First-principles data

When a (0001)-oriented slab of MgFe6Ge4 (~13 Å thick, indexed on the ordered crystal's axes) is calculated with DFT (r2SCAN), the magnetic moment is 1.3 μB/atom.
We ran DFT (r2SCAN) on the (1 1 0) facet of M-fergusonite lutetium orthoniobate (14.0 Å thick) and found that its surface energy is 1.3 J/m2.
When a two-dimensional crystal of monoclinic ZrSn2S4Se2 in C2/m (2 monolayers) is calculated with HISS, the calculated band gap is 1.7 eV.
We ran DFT (r2SCAN) on a Ga substitutional on Sn (GaSn) in cubic LiScPdSn in F-43m (site fraction 1/8) and found that its lattice constant a is 6.472 Å, its mean distance from the doped site to its 8 nearest neighbours is 2.731 Å and its change in volume per atom is -1.006 %.
When a Mo substitutional on Zr (MoZr) in hexagonal ZrNi3Si2 in P6/mmm (site fraction 1/6) is calculated with DFT (r2SCAN), the lattice constant a is 4.933 Å, the lattice constant c is 3.621 Å, the mean distance from the doped site to its 18 nearest neighbours is 2.958 Å and the change in volume per atom is -1.355 %.
We ran PBEsol+SOC on tetragonal U2PtC2 in I4/mmm and found that its density of states within about 0.4 eV of the Fermi level is 1.882 states/eV per atom, its largest spin moment on one atom is 0.854 μB and its largest orbital moment on one atom, in size is 0.789 μB.
When the (1 0 0) facet of tetragonal Sr2CoPtO6 in I4/m (10.5 Å thick) is calculated with hybrid DFT (HSE06), the largest spin moment on one atom is 2.543 μB.
We ran r2SCAN+rVV10 on a neutral In-on-Se antisite (site 1 of 4) in InGaSe2 in P-6m2 (48-atom cell, from the pure elements) and found that its formation energy is 3.0 eV.
When a Ga substitutional on Si (GaSi) in monoclinic BaAg2SiSTe3 in Cm (site fraction 1/4) is calculated with DFT (r2SCAN), the lattice constant a is 8.866 Å, the lattice constant b is 10.55 Å, the lattice constant c is 6.670 Å, the mean distance from the doped site to its nearest neighbour is 2.258 Å and the change in volume per atom is -1.094 %.
We ran DFT (r2SCAN) on orthorhombic Mg14ZrAl in Amm2 and found that its density of states within about 0.4 eV of the Fermi level is 0.458 states/eV per atom.
We ran r2SCAN+D3(BJ) on rhombohedral CaZnAsCl in R-3m and found that its hole mass (harmonic mean over directions) is 0.335 m_e.
When orthorhombic Pd6MnCoPt2Ni14 in Fmm2 is calculated with PET-OMat-S (machine-learned potential), the shear modulus (Hill average) is 79.20 GPa, the Young's modulus (Hill average) is 204.0 GPa, the highest zone-centre vibration of the computed cell is 271.6 cm⁻¹, the energy of mixing from Pd3CoPtNi7 and Pd3MnPtNi7 in the Pmm2 structure is 0.306 meV/atom, the Poisson's ratio (Hill average) is 0.288 and the longitudinal speed of sound in a polycrystal is 4.949 km/s.
We ran DFT (r2SCAN) on a neutral C interstitial (C_i) in monoclinic Pt2Ag3 in P2/m (40-site supercell, μ_Ag at the Ag-rich limit) and found that its formation energy is 1.4 eV.
We ran SG4 on a neutral Ti vacancy (next to 1 Al, 8 Ru and 5 Ti) in Ti2Ru3Ni2Al3 in P4mm (40-atom cell) and found that its density of states within about 0.4 eV of the Fermi level is 0.468 states/eV per atom.
When hexagonal W3MoS6Te2 in P-6m2 is calculated with DFT-LDA, the calculated gap between filled and empty levels is 0.055 eV.
We ran DFT (r2SCAN) on a neutral Zr vacancy in ZrPd3Ge3Si in Pm (32-atom cell) and found that its density of states within about 0.4 eV of the Fermi level is 0.441 states/eV per atom.
We ran MACE-MPA-0 (machine-learned potential) on a neutral vacant P site (VP) in tetragonal SrRuP in P4/nmm (24-atom supercell, referenced to the pure elements) and found that its formation energy is 4.1 eV.
When a P substitutional on N (PN) (next to 2 Si and 2 Sn) in rhombohedral Sn3GeSi2N8 in R3m (site fraction 1/16) is calculated with OFR2 (remark: doubtful: it includes the strain energy of another functional's geometry), the substitution energy is 2.6 eV.
We ran vdW-DF3-opt2 on the (11-20) facet of hexagonal aluminium diboride (AlB2) in P6/mmm (9.0 Å thick) and found that its density of states within about 0.2 eV of the Fermi level is 0.206 states/eV per atom.
When Ca2BiAs in P4/mmm is calculated with HSEsol (remark: doubtful), the density of states within about 0.2 eV of the Fermi level is 0.325 states/eV per atom and the mean Fermi velocity is 10.27 10⁵ m/s.
We ran hybrid DFT (HSE06) on the (010) surface of CoPS in P21/c (13.4 Å film) and found that its calculated band gap is 0.9 eV. Measurements on bulk CoPS (pyrite-type derivative, tetragonal) find a band gap of 0.4 eV (298 K).
We ran PET-OMat-S (machine-learned potential) on tetragonal Sc4Li3AgSe8 in I-4 and found that its shear modulus (Hill average) is 25.29 GPa, its Young's modulus (Hill average) is 65.71 GPa, its highest zone-centre vibration of the computed cell is 378.9 cm⁻¹, its energy of mixing from ScAgSe2 and ScLiSe2 in the P-421m structure is -0.421 meV/atom, its Poisson's ratio (Hill average) is 0.299 and its longitudinal speed of sound in a polycrystal is 4.405 km/s.
We ran DFT (PBEsol) on the (1 0 0) facet of tetragonal Rb2CuAuCl6 in I4/mmm (3.5 Å thick) and found that its surface energy is 0.2 J/m2.
When a Ga substitutional on Al (GaAl) in hexagonal Ti3Ir2NiAl3 in P-62m (site fraction 1/9) is calculated with DFT (PBEsol), the density of states within about 0.4 eV of the Fermi level is 0.495 states/eV per atom.